Simulation summary

| formula | symmetry | case | method | remark | energy change ΔE on forming the pair from isolated defects [eV] |
|---|---|---|---|---|---|
| In2CdGa5Se6S2 | R3m | close pair | SevenNet-l3i5 (machine-learned potential) | doubtful: it includes the strain energy of another functional's geometry | -0.030 |
| In5Al2SiSb6 | P1 | middle pair | r2SCAN+D3(BJ) | doubtful: the reference from which the result counts may be unsound | 0.174 |